Q: What does HSE06 give for MgZrPtAg (F-43m, cubic)?
A: The near-Fermi-level density of states (DOS, window half-width ≈ 0.2 eV) is 0.532 states/eV per atom and the average Fermi velocity is 5.369 10⁵ m/s.

Task: estimate the WC result for NbMoN (P4/nmm, tetragonal).
Answer: near-Fermi-level density of states (DOS, window half-width ≈ 0.2 eV) 0.304 states/eV per atom

Q: What does HISS+SOC give for Y<sub>2</sub>Fe<sub>4</sub>Si<sub>3</sub>Ge (Amm2, orthorhombic) (+1.2% (001) biaxial strain)?
A: The near-Fermi-level density of states (DOS, window half-width ≈ 0.2 eV) is 0.376 states/eV per atom.

Task: estimate the r2SCAN+rVV10+SOC result for Ti2CuGe (P4/mmm) (+1% biaxial strain in the (001) plane, other dimensions held).
Answer: near-Fermi-level density of states (DOS, window half-width ≈ 0.2 eV) 0.930 states/eV per atom, average Fermi velocity 2.637 10⁵ m/s, strain energy 2.659 meV per atom and mean in-plane stress (negative in compression) 2.784 GPa

Task: estimate the LAK result for TiMo3CN3 (Pm-3m) (on the lattice of TiNb3CN3).
Answer: near-Fermi-level density of states (DOS, window half-width ≈ 0.2 eV) 0.685 states/eV per atom

Q: What does LDA give for Ti4IrAg (P4/mmm) (at 2 GPa)?
A: The near-Fermi-level density of states (DOS, window half-width ≈ 0.2 eV) is 0.547 states/eV per atom.

Q: What does r²SCAN give for AuRh (P-6m2, hexagonal)?
A: The near-Fermi-level density of states (DOS, window half-width ≈ 0.2 eV) is 1.154 states/eV per atom, the average Fermi velocity is 3.535 10⁵ m/s, the spin polarization P close to the Fermi level is -56.27 %, the maximum spin magnetic moment on a single atom is 0.982 μ_B, the orientationally averaged unscreened plasma frequency is 6.273 eV and the ħω_p,ab is 6.420 eV.

Q: What does SOGGA give for Nb3Ta (Fm-3m)?
A: The near-Fermi-level density of states (DOS, window half-width ≈ 0.2 eV) is 1.419 states/eV per atom, the average Fermi velocity is 5.416 10⁵ m/s, the orientationally averaged unscreened plasma frequency is 9.173 eV and the orientationally averaged ρλ figure of merit is 3.983 10⁻¹⁶ Ω m².

Q: What does r²SCAN give for MnFe<sub>2</sub>Ni<sub>3</sub> (P4/mmm, tetragonal)?
A: The near-Fermi-level density of states (DOS, window half-width ≈ 0.2 eV) is 0.823 states/eV per atom, the spin polarization P close to the Fermi level is -66.52 % and the maximum spin magnetic moment on a single atom is 3.809 μ_B.

Q: What does optB86b-vdW give for Ca<sub>2</sub>ScN<sub>3</sub> (Immm, orthorhombic) (remark: doubtful: a missing or small moment may come from starting with too little spin, or none)?
A: The near-Fermi-level density of states (DOS, window half-width ≈ 0.2 eV) is 0.955 states/eV per atom.

Q: What does LDA give for MgTaIr<sub>2</sub> (Pmmm, orthorhombic)?
A: The near-Fermi-level density of states (DOS, window half-width ≈ 0.2 eV) is 0.437 states/eV per atom and the average Fermi velocity is 5.945 10⁵ m/s.

Q: What does HISS give for Ta<sub>3</sub>Tl (P4/mmm, tetragonal) (under 1.5 GPa pressure)?
A: The near-Fermi-level density of states (DOS, window half-width ≈ 0.2 eV) is 0.376 states/eV per atom and the average Fermi velocity is 4.609 10⁵ m/s.